Computed values

| formula | space group | system | functional | remark | result | experimental value |
|---|---|---|---|---|---|---|
| LaAgCu₂F₈ | C2 | - | HSE06 | doubtful: the cells may be in different spin or electronic states, so their differences needn't come from the stated change | calculated largest gap near EF 3.587 eV | - |
| Rb(001) | I4/mmm | thickness t = 10.7 Å | PBEsol | - | E_vac − EF 2.17 eV | Rb (Im-3m): work function 2.18 eV |
| Rb₃NiO₂(100) | P4₂/mnm | thickness t = 6.2 Å | HSE06 | doubtful | calculated electronic band gap 0.71 eV | - |
| Nb2Cr3Al | R-3m | neutral Al-on-Nb antisite, 24-atom cell | r2SCAN | - | average outward displacement of the defect's nearest neighbors -0.010 angstrom; maximum atomic displacement in the host lattice 0.052 angstrom | - |